Calculated properties

In the lab, the (110) surface of ZnSe (F-43m) shows a surface energy of 0.6 J/m² ((110) face, fracture energy, fracture experiments). Calculations on ZnSe(110) surface (12.0 Å thin film) with PET-OMat-S (machine-learned potential) yield a surface formation energy of 0.31 J/m^2. Calculations on Ta2MoCN2(010) surface (Amm2, orthorhombic) (13.6 Å thin film) with SevenNet-l3i5 (machine-learned potential) yield a surface formation energy of 2.59 J/m^2.